DFT results

r2SCAN meta-GGA predicts that an O atom (bonded to 3 Ga and 1 Zn; 2.61 Å from the defect) at an O vacancy (charge +2; the missing O was bonded to 2 Ga and 2 Zn; nearest metals Ga at 2.2 Å, Ga at 2.4 Å, Zn at 2.5 Å, Zn at 2.7 Å and Ga at 3.0 Å) in amorphous ternary oxide containing gallium and zinc in a mole ratio of 5 to 1 (remark: not checked against measurements; a learned potential made the glass; includes a lasting rearrangement of the glass; without the cell's charged background, about 0.2 eV higher per unit of positive charge; with the core hole its sign may differ) has an initial-state O 1s binding-energy shift (relative to its element's mean in the defect-free film) of 0.58 eV and an initial-state O 1s binding-energy shift (relative to the same atom without the defect) of 0.48 eV.
harmonic transition-state theory on rev-vdW-DF2 predicts that the decomposition of CH₂NH₂* to CH₂NH* and H* on the Sc/Si-terminated (010) surface of ScSi indexed with c < a < b (remark: this method missed its lab check on barriers) has a log10 of the forward rate constant in s⁻¹ (200 °C) of 4.2, a log10 of the forward rate constant in s⁻¹ (300 °C) of 5.7, a log10 of the forward rate constant in s⁻¹ (400 °C) of 6.8 and a log10 of the backward rate constant in s⁻¹ (300 °C, per site at unit coverages) of 3.5.
r2SCAN+rVV10 predicts that acetylacetone (enol) adsorbed on amorphous SiO2 with 4.1 F per nm² (coverage 0.69 per nm², intact) (remark: not checked against measurements; one small patch, and a learned potential made the glass; the surface is metastable, as it has a lower form) has an adsorption energy (negative if bound) of -0.78 eV.
DFT (PBEsol) gives the jump of one solute Sb atom into a neighboring Ag vacancy in Ag (space group Fm3̄m, #225) (2.9 Å jump with fractional vector 0, 0.5, 0.5) (remark: not checked against measurements) an energy barrier of 0.53 eV.
PBE0-D3(BJ) predicts that gaseous SiH3(OCH2CF3) has a dipole moment of 1.80 D, a HOMO energy of -8.76 eV, a calculated HOMO-LUMO gap of 8.45 eV, a zero-point energy of 192.1 kJ/mol, a standard entropy at 298 K of 374 J/(mol K) and a harmonic wavenumber of the strongest infrared band of 1192 cm-1.
r2SCAN + Boltzmann transport with a constant mean free path predicts that KHg2-type SrAl₂ (r2SCAN structure, axes a < c < b) (remark: this method missed its lab check; a component's sign depends on the scattering that is assumed; the bands' parts of the mean Hall coefficient nearly cancel, so unequal scattering could change even its sign; so anisotropic that a polycrystal's value can lie far from the mean) has an ordinary weak-field Hall coefficient at 295 K (negative if electron-like) (field along a) of -5.84 ×10⁻¹⁰ m³/C, an ordinary weak-field Hall coefficient at 295 K (negative if electron-like) (field along b) of 12.1 ×10⁻¹⁰ m³/C, an ordinary weak-field Hall coefficient at 295 K (negative if electron-like) (field along c) of 5.58 ×10⁻¹⁰ m³/C and an ordinary weak-field Hall coefficient at 295 K (negative if electron-like) (averaged over directions) of 3.95 ×10⁻¹⁰ m³/C.
r2SCAN meta-GGA gives a free-standing 1.13 nm thick (111) film of PtAl (space group P2₁3, #198) (16 atomic layers, unlike faces with the top one Pt-terminated and cut 0.87 Å above the next Al layer) a density of states at the Fermi level of 0.243 states/(eV atom).
ωB97M-V//ωB97X-D3(BJ) gives gaseous GeO2 (name: germanium dioxide) a vertical ionization energy of 12.07 eV.
collision-limit rate theory on ωB97M-V//ωB97X-D3(BJ) gives the protonolysis reaction AlCl₃ + HN(CH₃)₂ → Al(N(CH₃)₂)Cl₂ + HCl in the gas phase (remark: this method missed its lab check on rates; no saddle was found, and the real rate may be far lower; the pair may be trapped as a complex) a log10 of an upper bound on the reaction probability per collision (100 °C, high-pressure limit) of -8.0, a log10 of an upper bound on the reaction probability per collision (200 °C, high-pressure limit) of -6.6, a log10 of an upper bound on the reaction probability per collision (300 °C, high-pressure limit) of -5.6 and a log10 of an upper bound on the reaction probability per collision (400 °C, high-pressure limit) of -4.9.
HSE06 on r2SCAN+rVV10 geometries gives the P21/c monoclinic phase of Hf₀.₅Zr₀.₅O₂ with N dopants at 3.12% of anion sites and charge-neutralizing O vacancies at 1.56% of sites (stress-free, one quasi-random Hf16Zr16O61N2 cell) (remark: not checked against measurements) an energy relative to the polar Pca21 phase of -75.9 meV per formula unit.
r2SCAN-D4//PBE0-D3(BJ) predicts that the gas-phase reaction Mo(SiMe3)F5 → MoF5 + SiMe3 (remark: not checked against measurements) has a bond dissociation enthalpy at 298 K of 147.5 kJ/mol.
CCSD(T)//ωB97X-D3(BJ) gives the gas-phase dissociative electron attachment e⁻ + n-C5H12 → CH3CHCH2CH2CH3⁻ + H (parent molecule: pentane) (remark: not checked against measurements) a thermochemical threshold energy at 0 K of 4.27 eV.
binary-encounter-Bethe (BEB) theory on Hartree-Fock orbitals with an ωB97M-V threshold predicts that gaseous AsO2Br (name: bromodioxoarsenic) (remark: not checked against measurements) has a total electron-impact ionization cross section at 100 eV of 8.51 Å², a total electron-impact ionization cross section at 200 eV of 6.97 Å², a total electron-impact ionization cross section at 500 eV of 4.19 Å² and a total electron-impact ionization cross section at 1000 eV of 2.56 Å².
PBE0-D3(BJ) predicts that gaseous NbF4(hmds) (hmds: bis(trimethylsilyl)amido) has a shortest Nb-F distance (centre to ligand) of 1.859 Å, a longest Nb-F distance (centre to ligand) of 1.887 Å, a Nb-N distance (centre to ligand) of 1.905 Å, an intrinsic atomic orbital charge on the central Nb of 2.03 e and a Bader charge on the central Nb of 2.96 e.
r2SCAN meta-GGA predicts that polar orthorhombic (Pca21) HfO2 with uncompensated vacancies on 1.56% of the O sites (stress-free, Hf32O63 cell, single domain, axis 1 the long one and 3 along the polarization as counted from fluorite) (remark: not checked against measurements) has a piezoelectric constant d33 of -2.0 pm/V, a piezoelectric constant d31 of -3.2 pm/V, a piezoelectric constant d32 of -1.7 pm/V, a piezoelectric constant d15 of -2.9 pm/V, a piezoelectric constant d24 of 6.5 pm/V and a piezoelectric constant d33,f of a clamped film (along c) of -3.48 pm/V.
transition-state theory on ωB97M-V//r2SCAN+rVV10 gives the reaction O-H* + Hf(MeCp)2Me(OMe) → O-Hf(MeCp)2Me* + MeOH (Hf(MeCp)2Me(OMe) = methoxo(methyl)bis(methylcyclopentadienyl)hafnium) on β-Si3N4(0001) with 6.0 OH and 6.0 NH per nm² (1.50 nm² cell, gas at 10 Pa) (remark: r2SCAN+rVV10 missed its lab check on sticking probabilities; the slab has a lower form) a log10 of the rate constant of the reaction from the adsorbed state in s⁻¹ (250 °C) of 3.5.
HSE06 hybrid DFT predicts that Zn/Ti co-substituted wurtzite GaN with cation-site fractions of 12.5% Zn and 12.5% Ti (stress-free, one quasi-random Ga36Zn6Ti6N48 cell) (remark: this method missed its lab check) has a calculated band gap (counting any defect levels) of 2.53 eV.
optB88-vdW//rev-vdW-DF2 predicts that the reaction Nb(N(CH3)2)5(g) + 2 SiH4(g) → NbSi2(s) + 5 CH3NCH2(g) + 13/2 H2(g) (remark: this method missed its lab check, putting depositions too far uphill) has an electronic reaction energy of 5.11 eV, a reaction free energy with each gas at 1 bar (200 °C) of -1.51 eV, a reaction free energy with each gas at 1 bar (300 °C) of -2.69 eV and a reaction free energy with each gas at 1 bar (400 °C) of -3.87 eV.
r2SCAN+rVV10 gives gold atom replacing sulfur in a free-standing 1T-SnS₂ monolayer (remark: depends on the cell's size; not checked against measurements) a formation energy when neutral (from fcc Au and α-S) of 2.51 eV.
r2SCAN molecular dynamics gives one impact of a neutral 8 eV He atom on adsorbate-free W(100) (incident along the normal, on a line that passes 0.55 Å from W at the top and 1.49 Å from W 1.5 Å below the top, slab at 0 K, at the moment of the greatest force on the projectile) (remark: one trajectory, not a mean) a force on the projectile of 31.1 eV/Å, a distance from the projectile to the nearest W atom of 1.26 Å, a depth of the projectile (below the host's highest atom, negative above it) of -1.08 Å and a kinetic energy of the projectile of 1.11 eV.
scalar-relativistic r2SCAN predicts that a two-atom system of uncharged Mg and Cs in free space (lowest electronic state found) has an energy of the next electron configuration found above the lowest (0.2 Å apart) of 0.15 eV, an energy of the next electron configuration found above the lowest (0.25 Å apart) of 0.33 eV, an energy of the next electron configuration found above the lowest (0.3 Å apart) of 0.32 eV, an energy of the next electron configuration found above the lowest (0.35 Å apart) of 0.03 eV, an energy of the next electron configuration found above the lowest (0.4 Å apart) of 0.24 eV and an energy of the next electron configuration found above the lowest (0.5 Å apart) of 0.24 eV.
r2SCAN+rVV10//rev-vdW-DF2 gives CH₃CH₂CH₂CH₃ adsorbed on the NiSi (010) facet terminated by nickel and silicon (b axis shortest, c axis longest) (remark: the same calculation in rev-vdW-DF2 missed its lab check) an adsorption energy (negative if bound) of -0.44 eV and a formation energy (against CH4(g) and H2(g)) of 1.77 eV.
RPBE//rev-vdW-DF2 predicts that CH₂C/Pt(111) (remark: the same calculation in rev-vdW-DF2 missed its lab check) has a formation energy (against CH4(g) and H2(g)) of 2.38 eV.
r2SCAN-D4//ωB97X-D3(BJ) predicts that the dissociative (e,2e) reaction of gas-phase HfCl₃(NSi₂H₆) leading to neutral HfCl₃ and structurally rearranged NSi₂H₆⁺ (remark: not checked against measurements) has a thermochemical threshold energy at 0 K of 10.82 eV.